Computed values

Na3Ca3AlSb4 in P63mc, neutral Na vacancy, 44-atom cell, from the pure elements by optB88-vdW (remark: doubtful: it includes the strain energy of another functional's geometry) -> E_f 1.4 eV